Computed values

SrAl2TiO6 [C2/c], (100) surface, 7.8 Å film by LDA -> theoretical bandgap 4.40 eV
LaNi2Ga, (10-10) film, about 11 Å thick (on the ordered crystal's own axes), with Lu for the outermost La by PBEsol -> DOS near EF (about ±0.2 eV) 0.804 states/eV per atom
Fe2Co2PtNi [P3m1], neutral antisite Co on the Pt sublattice, supercell size: 36 atoms by r2SCAN -> average outward relaxation of the first-neighbor shell around the defect -0.048 Å, maximum host-atom displacement 0.164 Å
In2Al3P2As3 [Imm2], (100) surface, 4.1 Å film by TASK -> ionization potential (IP) 5.45 eV
Rb2TeCl2Br4 [I4/m] by PBEsol -> E_f -1.25 eV atom⁻¹
Pt3Pd5 [R-3m] by PBEsol -> DOS near EF (about ±0.4 eV) 1.623 states/eV per atom
tetragonal SrTiO3 [I4/mcm], H substituting for O (6-fold site), 1 in 24 by MACE-MPA-0 (machine-learned potential) -> ΔE_sub 3.88 eV
Sc4Pt2AuAg [R-3m], (11-20) surface, 7.0 Å film by r²SCAN+SOC (remark: doubtful: it includes the strain energy of another functional's geometry) -> γ_surf 1.23 J/m²
HfRuFeGa [F-43m] by PBEsol -> elastic-constant Debye temperature TD 369.0 K
(100) InTaO4 surface [Cmmm], 10.1 Å thick layer by r2SCAN -> theoretical lowest direct bandgap 0.281 eV
chalcopyrite ZnGeP2 by HSE06 -> theoretical largest gap near EF 1.933 eV, theoretical HOMO-LUMO gap 1.933 eV; vs experimental value: band gap 2.2 eV (chalcopyrite, 0 K, direct)
Cd3Hg4STe6 [Cm] by HSE06 -> avg. distance from Cd to its 4 NNs 2.803 Å
TiCu2Al4 [R3m] by HSE06 -> DOS near EF (about ±0.2 eV) 0.378 states/eV per atom
SnSb2Te4 [R-3m], Ga atom occupying a Sn lattice site, Ga doping level: 25% by HSE06 -> theoretical largest gap near EF 0.381 eV, theoretical HOMO-LUMO gap 0.000 eV
(100) ScNi2Ge2 surface [I4/mmm], 7.7 Å thick layer by BEEF-vdW (remark: doubtful: it includes the strain energy of another functional's geometry) -> γ_surf 1.50 J/m²
γ-TiAl [P4/mmm], neutral antisite Ti on the Al sublattice, supercell size: 32 atoms by r2SCAN -> average outward relaxation of the first-neighbor shell around the defect -0.011 Å, maximum host-atom displacement 0.025 Å
(010) TiWB2 surface [Pmc21], 13.4 Å thick layer by MS-PBEl -> work function Φ 4.38 eV
Tl2LiMnH6 [P-3m1] by PBEsol -> E_f 0.07 eV atom⁻¹
Au5Ag6Sn [Immm] by r2SCAN -> lattice parameter along the a axis 4.063 Å, b lattice parameter 8.488 Å, unit cell dimension c 12.41 Å, crystallographic density Dx 13.59 g cm⁻³, avg. NN distance rNN 2.885 Å, min. internuclear distance 2.872 Å
AgNCO [P21/m], sheet, 3 layers by rVV10 -> cleavage energy Ecl 0.65 J/m²
ScTaAl4 [F-43m] by PBEsol -> DOS near EF (about ±0.4 eV) 0.318 states/eV per atom
Cd2HgSSe2 [I-4m2] by r2SCAN -> E_f -0.59 eV atom⁻¹
SnSiGe2 [Pm], neutral antisite Ge on the Sn sublattice (next to 3 Ge and 1 Sn), supercell size: 32 atoms by LC-ωPBE -> theoretical largest gap near EF 4.108 eV, theoretical HOMO-LUMO gap 4.108 eV
TiTaSi [P31m], As atom occupying a Si lattice site (6-fold site), substituted fraction x = 1/9 by HSE06 (remark: doubtful: the average over energy may be far from the value at the Fermi level itself, and can even change the other way) -> DOS near EF (about ±0.4 eV) 0.617 states/eV per atom
La3Li3Bi3Sb [Cc] by MACE-MPA-0 (machine-learned potential) -> E_f -0.77 eV atom⁻¹
BaCuCrAs2 [I-4m2], (100) surface, 4.1 Å film by PBEsol+DMFT -> maximum long-time d-shell magnetic moment in the paramagnetic phase 3.576 μB, highest instantaneous on-site magnetic moment of the d electrons 3.780 μB
La2NiAgZn [P21/m] by PBEsol -> DOS near EF (about ±0.2 eV) 0.817 states/eV per atom
Co6ZnCd2Si3 [Cmmm] by HSE12 -> theoretical bandgap 0.00 eV
(100) LaRhSi2 surface [P21/m], 8.8 Å thick layer by HSE06 -> DOS near EF (about ±0.2 eV) 0.348 states/eV per atom
NiF5 [C2/c] by rev-vdW-DF2 -> net magnetization 0.20 Bohr magnetons per atom
Pb2SnMgTeS3 [P-1] by PET-OMAD-S (machine-learned potential) -> compression modulus 48 GPa
Pt4Cu3 [R3] by HSE06 -> DOS near EF (about ±0.4 eV) 0.496 states/eV per atom